First-principles data

With HSE06, we obtain for a bismuth substitutional on iron (Bi_Fe) in L12 Fe3Ge (16.7% Bi) a density of states within about 0.4 eV of the Fermi level of 0.361 states/eV per atom, a spin polarisation near the Fermi level of -26.66 %, a net spin moment of the cell of 15.29 μB and a largest spin moment on one atom of 3.189 μB. Calculations on Zn substituting for Ni (next to 9 Ni and 3 Sn) in Ni5Sn [R32] (1 in 20) with PBEsol (remark: doubtful: the average over energy may be far from the value at the Fermi level itself, and can even change the other way) yield a density of states within about 0.4 eV of the Fermi level of 1.328 states/eV per atom. With HSE06, we obtain for tetragonal Bi3 Pd4 [I4/mmm] a density of states within about 0.4 eV of the Fermi level of 0.285 states/eV per atom. With WC, we obtain for hexagonal dinickel germanide (Ni2Ge) [P6_3/mmc] a density of states within about 0.4 eV of the Fermi level of 0.570 states/eV per atom. Calculations on a neutral calcium vacancy (V_Ca) (14-fold site) in orthorhombic Ca5 Sb1 Zn2 [Fmmm] (32-atom cell) with r2SCAN yield a density of states within about 0.4 eV of the Fermi level of 0.799 states/eV per atom. With r2SCAN+SOC, we obtain for a neutral silicon vacancy (V_Si) (site 2 of 3) in tetragonal Au1 Pt3 Si4 Sr2 [P-4m2] (40-atom cell) a density of states within about 0.4 eV of the Fermi level of 0.435 states/eV per atom. Calculations on a neutral antimony vacancy (V_Sb) (8-fold site) in hexagonal La3 Sb5 Zr1 [P6_3/mcm] (36-atom cell) with PBEsol yield a density of states within about 0.4 eV of the Fermi level of 0.394 states/eV per atom. Calculations on a zinc substitutional on tin (Zn_Sn) in orthorhombic Ge2 Sn1 Zr5 [Fmmm] (1 in 4) with WC yield a density of states within about 0.4 eV of the Fermi level of 1.014 states/eV per atom. With PBEsol, we obtain for a germanium substitutional on boron (Ge_B) (site 2 of 6) in rhombohedral Al1 B6 N4 P3 [R3m] (5.56% Ge) a density of states within about 0.4 eV of the Fermi level of 0.081 states/eV per atom. With LDA, we obtain for an arsenic substitutional on phosphorus (As_P) in tetragonal Ba1 P2 V2 [I4/mmm] (1 in 10) a density of states within about 0.4 eV of the Fermi level of 0.716 states/eV per atom. With MS-PBEl, we obtain for a magnesium substitutional on manganese (Mg_Mn) (next to 4 Ge and 4 Mn) in inverse Heusler Mn2CoGe (12.5% Mg) a density of states within about 0.4 eV of the Fermi level of 0.786 states/eV per atom, a spin polarisation near the Fermi level of -27.04 %, a net spin moment of the cell of 25.15 μB and a largest spin moment on one atom of 3.027 μB. With HSE12s, we obtain for Na substituting for Ag in Pd2AgTe4 [Fd-3m] (1 in 8) a density of states within about 0.4 eV of the Fermi level of 0.479 states/eV per atom.